Calculated properties

[HSE12s+SOC] YIr2Zn3 [P6/mmm, #191]: N(E) within ~0.2 eV of EF = 0.603 states/eV per atom
[r2SCAN+D3(BJ)] Y2H2FBr3 [P3m1]: theoretical E_gap = 4.0 eV
[PET-MAD-S 1.6 (machine-learned potential)] Cu2CdGeS4 [Aem2, #39]: bulk modulus B0 = 70 GPa
[HSE06+D3(BJ)] C8H6I4 [P-1, #2], at a pressure of 1.5 GPa: theoretical E_gap = 3.2 eV
[DFT-PBEsol] La2Hf2SiO9 [C2/m, #12]: formation enthalpy = -3.5 eV/atom
[PET-MAD-S 1.6 (machine-learned potential)] Hf2Ti2MoIr3 [I-4m2, #119], +0.5% isotropic strain within the (001) plane: volume per atom = 16 A^3/atom
[DFT-r2SCAN] W2CoNiSi2 [R-3m, #166]: N(E) within ~0.2 eV of EF = 0.685 states/eV per atom
[DFT-HSE06] Na2MnI6 [Fm-3m]: N(E) within ~0.2 eV of EF = 0.271 states/eV per atom, spin polarisation in the vicinity of the Fermi level = 39.57 %, maximum local spin moment = 4.023 μB
[DFT-r2SCAN] LaAlPAs [Cm]: electron effective mass = 0.39 m_0
[EAM (force field)] FeNi8Ag2 [C2/m, #12] (remark: without LO-TO splitting): highest Γ-point phonon frequency = 270 1/cm
[DFT-HSE06] Sr2GePtO6 [Fm-3m, #225] (remark: doubtful: it includes the strain energy of another functional's geometry): formation enthalpy = -1.9 eV/atom
[r2SCAN+rVV10] InB2N3 [P-6m2]: N(E) within ~0.4 eV of EF = 0.307 states/eV per atom